crystal  symmetry  system  functional  remark  result
monoclinic NbW3Se2S6  Pm, no. 6  -  rev-vdW-DF2  -  density of states within about 0.4 eV of the Fermi energy 0.364 states/eV per atom
cubic CaTaFe4  F-43m, no. 216  point defect Hf(Ta), 1 in 4  DFT-LDA  -  density of states within about 0.4 eV of the Fermi energy 0.980 states/eV per atom; degree of spin polarisation around E_F -5.89 %; net magnetic moment of the simulation cell (spin only) 20.53 μ_B; maximum spin magnetic moment on a single atom 1.482 μ_B
rutile VO2  P4_2/mnm, no. 136  point defect H(i)^0, 24-atom cell  DFT (PBE)  -  density of states within about 0.4 eV of the Fermi energy 0.472 states/eV per atom; degree of spin polarisation around E_F 83.73 %; net magnetic moment of the simulation cell (spin only) 8.998 μ_B; maximum spin magnetic moment on a single atom 1.206 μ_B
hexagonal ZrN  P6_3/mmc, no. 194  -  DFT-LDA  -  density of states within about 0.4 eV of the Fermi energy 0.300 states/eV per atom
monoclinic ZrTi3Si4  Pm, no. 6  point defect V(Ti)^0 (site 2 of 3), 32-atom cell  DFT-LDA  -  density of states within about 0.4 eV of the Fermi energy 0.491 states/eV per atom
eta-MgZn2  P6_3/mmc, no. 194  -  DFT-LDA  -  density of states within about 0.4 eV of the Fermi energy 0.257 states/eV per atom
antifluorite Be2B  -  point defect Ni(Be), 1 in 32  r2SCAN meta-GGA  -  density of states within about 0.4 eV of the Fermi energy 0.225 states/eV per atom
AgLi5AlSn  R3m  In substituting for Ag, 1 in 4  DFT (PBE)  -  density of states within about 0.4 eV of the Fermi energy 0.304 states/eV per atom
W3MoSi8  Cmmm  -  DFT (PBE)  -  density of states within about 0.4 eV of the Fermi energy 0.133 states/eV per atom
trigonal Ta3Mo2CrN6  P3m1, no. 156  -  r2SCAN meta-GGA  -  density of states within about 0.4 eV of the Fermi energy 0.422 states/eV per atom
δ-ZrH2  -  -  DFT (PBEsol)  -  density of states within about 0.4 eV of the Fermi energy 0.388 states/eV per atom
HfTi3N4  Cmmm  Bi substituting for Ti (site 1 of 2), 1 in 12  r2SCAN meta-GGA  -  density of states within about 0.4 eV of the Fermi energy 0.420 states/eV per atom
tetragonal HfZrTi2N4  I-4m2, no. 119  point defect V(N)^0 (next to 2 Hf, 3 Ti and 1 Zr), 32-atom cell  DFT (PBEsol)  -  density of states within about 0.4 eV of the Fermi energy 0.416 states/eV per atom
trigonal TaMoS3Se  P3m1, no. 156  point defect As(S) (site 2 of 3), 8.33% As  r2SCAN+D3(BJ)  doubtful: the cells may differ in a second way, such as a distortion that only some of them made, so their differences needn't come from the stated change  density of states within about 0.4 eV of the Fermi energy 0.410 states/eV per atom
orthorhombic InAlGa2  Pmmm, no. 47  -  DFT (PBE)  -  density of states within about 0.4 eV of the Fermi energy 0.424 states/eV per atom
triclinic CrMn2Te3  P-1, no. 2  -  DFT (PBEsol)  -  density of states within about 0.4 eV of the Fermi energy 0.598 states/eV per atom; degree of spin polarisation around E_F -39.09 %; maximum spin magnetic moment on a single atom 3.691 μ_B
cubic Ti4Co7Ge6  Im-3m, no. 229  point defect Ru(Co) (6-fold site), 7.14% Ru  DFT (PBE)  doubtful: the average over energy may be far from the value at the Fermi level itself, and can even change the other way  density of states within about 0.4 eV of the Fermi energy 0.625 states/eV per atom
FeB-type TiB  -  point defect Mg(Ti), 1 in 16  r2SCAN meta-GGA  -  density of states within about 0.4 eV of the Fermi energy 0.477 states/eV per atom
tetragonal ZrCuSi2  P4/nmm, no. 129  -  LAK  -  density of states within about 0.4 eV of the Fermi energy 0.359 states/eV per atom
InGaSe2  P4/mmm  Sb substituting for Se (next to 4 Ga and 2 In), 1 in 16  DFT (PBE)  -  density of states within about 0.4 eV of the Fermi energy 0.396 states/eV per atom
BaPtSi  P213  -  DFT-LDA  -  density of states within about 0.4 eV of the Fermi energy 0.278 states/eV per atom
rhombohedral TaSeTe  R3m, no. 160  -  rev-vdW-DF2  doubtful  density of states within about 0.4 eV of the Fermi energy 0.684 states/eV per atom
tetragonal TiWAl4  I-4m2, no. 119  point defect Nb(Ti), 1 in 4  DFT (PBE)  -  density of states within about 0.4 eV of the Fermi energy 0.567 states/eV per atom
hexagonal LiBa3N  P6_3/mmc, no. 194  point defect V(Li)^0, 30-atom cell  DFT (PBEsol)  -  density of states within about 0.4 eV of the Fermi energy 0.839 states/eV per atom
monoclinic TaNbN2  Cm, no. 8  point defect V(Ta)^0 (site 1 of 2), 24-atom cell  PW91  -  density of states within about 0.4 eV of the Fermi energy 0.229 states/eV per atom
rhombohedral PdPt3Se8  R-3, no. 148  -  DFT (PBE)  -  density of states within about 0.4 eV of the Fermi energy 0.593 states/eV per atom
rhombohedral RuPd2Bi3  R-3c, no. 167  -  LAK  -  density of states within about 0.4 eV of the Fermi energy 0.565 states/eV per atom
Heusler LiPd2Ge  -  point defect V(Ge)^0, 32-atom cell  r2SCAN meta-GGA  doubtful: the average over energy may be far from the value at the Fermi level itself, and can even change the other way  density of states within about 0.4 eV of the Fermi energy 0.441 states/eV per atom
Co4NiSi10  C2/m  Pt substituting for Co (site 2 of 2), 25% Pt  DFT (PBE)  -  density of states within about 0.4 eV of the Fermi energy 0.246 states/eV per atom
trigonal W2MoCrN4  P-3m1, no. 164  substitutional vanadium on the Cr site, 1 in 4  DFT-LDA  -  density of states within about 0.4 eV of the Fermi energy 0.450 states/eV per atom; net magnetic moment of the simulation cell (spin only) 0.000 μ_B; maximum spin magnetic moment on a single atom 0.000 μ_B
In2GaTe2Se  P3m1  -  optB86b-vdW  -  density of states within about 0.4 eV of the Fermi energy 0.393 states/eV per atom
trigonal WMoAl10  P312, no. 149  point defect Mo(Al)^0 (site 2 of 5), 48-atom cell  DFT (PBEsol)  -  density of states within about 0.4 eV of the Fermi energy 0.269 states/eV per atom